Calculated properties

In2Ga3AlP6 (space group P1, triclinic), neutral vacancy on the In sublattice (V_In) (site 2 of 2), 24-atom cell, from the pure elements; PBE+D3 (remark: doubtful: it includes the strain energy of another functional's geometry); defect formation energy 4.02 eV
TaMo3S8 (space group P-6m2, hexagonal), P substituting for S (P_S) (site 1 of 4), 1 in 24; r2SCAN+D3(BJ); substitution energy E_sub 2.33 eV
marcasite iron ditelluride (space group Pnnm, orthorhombic), (001) slab, 5.8 Å film; r²SCAN (remark: doubtful); density of states N(E) averaged over approximately EF ± 0.2 eV 0.776 states/eV per atom
Ni2In3 (space group P-3m1, trigonal), (10-10) slab, 3.8 Å film; LDA; surface energy per unit area 1.69 J/m2
Bi4SSe5 (space group C2/m, monoclinic), free-standing 2D crystal, 1 layer; PBE+D3(BJ); IP 5.92 eV
In4Ga4As6SbP (space group Pm, monoclinic); r2SCAN+rVV10 (remark: doubtful: it includes the strain energy of another functional's geometry); E_mix (ref. In2Ga2As3Sb and In2Ga2As3P, both R3m) 3.606 meV atom⁻¹
LaNi2P2 (space group I4/mmm, tetragonal), (100) slab, 5.9 Å film; SevenNet-l3i5 (machine-learned potential); surface energy per unit area 1.01 J/m2
In2AlGaS6 (space group R3, rhombohedral); PBEsol; average electron effective mass 0.11 m_0
NbCrP (space group Pnma), Zr substituting for Nb, 12.5% Zr; PBE (remark: doubtful: the cells may differ in a second way, such as a distortion that only some of them made, so their differences needn't come from the stated change); density of states N(E) averaged over approximately EF ± 0.4 eV 0.829 states/eV per atom; spin polarization near EF 19.09 %; net magnetic moment of the simulation cell (spin only) 9.395 Bohr magnetons; maximum atom-resolved spin moment 1.306 Bohr magnetons
α-PbF2 (space group Pnma), (001) surface, 15.3 Å film; PBEsol; CBM depth below vacuum 2.05 eV
chromium diiodide (space group Cmc21, orthorhombic), free-standing 2D crystal, 1 layer; PBE+D3(BJ); enthalpy of formation -0.53 eV atom⁻¹
LaLuZr2O7 (space group Imma); SevenNet-l3i5 (machine-learned potential); enthalpy of formation -3.43 eV atom⁻¹